At the r2SCAN level, a neutral magnesium vacancy (V<sub>Mg</sub>) in MgZn<sub>3</sub>SSe<sub>3</sub> (Cm, no. 8) (32-atom supercell) shows an average outward displacement of the defect's nearest neighbors of -0.083 Å and a max. displacement of host atoms of 0.210 Å.

At the r2SCAN level, a neutral vanadium vacancy (Vac<sub>V</sub>) (site 4 of 7) in V<sub>15</sub>Co (Cmmm, no. 65) (32-atom supercell) shows an average outward displacement of the defect's nearest neighbors of -0.112 Å and a max. displacement of host atoms of 0.130 Å.

At the r2SCAN level, a neutral silicon vacancy (V<sub>Si</sub>) (site 4 of 6) in NbSi<sub>3</sub>C<sub>4</sub> (Pm, no. 6) (32-atom supercell) shows an average outward displacement of the defect's nearest neighbors of 0.226 Å and a max. displacement of host atoms of 0.454 Å.

According to r2SCAN, a neutral gold antisite on the magnesium site (Au<sub>Mg</sub>) in Mg<sub>2</sub>Au<sub>2</sub>Ag (P4/mbm, no. 127) (30-atom supercell) has an average outward displacement of the defect's nearest neighbors of 0.026 Å and a max. displacement of host atoms of 0.236 Å.

According to r2SCAN, a neutral zinc vacancy (V<sub>Zn</sub>) (6-fold site) in MgZn<sub>3</sub>Sn<sub>2</sub>O<sub>8</sub> (Imm2, no. 44) (28-atom supercell) has an average outward displacement of the defect's nearest neighbors of 0.150 Å and a max. displacement of host atoms of 0.197 Å.

At the r2SCAN level, a neutral nickel vacancy (V<sub>Ni</sub>) (next to 8 Ni and 4 Ti) in TiNi<sub>5</sub>Cu<sub>2</sub> (I4/mmm, no. 139) (32-atom supercell) shows an average outward displacement of the defect's nearest neighbors of -0.028 Å and a max. displacement of host atoms of 0.088 Å.

According to r2SCAN, a neutral aluminum vacancy (V<sub>Al</sub>) in RhCuAl<sub>2</sub> (Fm-3m, no. 225) (32-atom supercell) has an average outward displacement of the defect's nearest neighbors of -0.038 Å and a max. displacement of host atoms of 0.067 Å.

According to PBEsol, a neutral germanium vacancy (V<sub>Ge</sub>) in Fe<sub>6</sub>BGe<sub>2</sub> (P-62m, no. 189) (27-atom supercell) has an average outward displacement of the defect's nearest neighbors of -0.062 Å and a max. displacement of host atoms of 0.088 Å.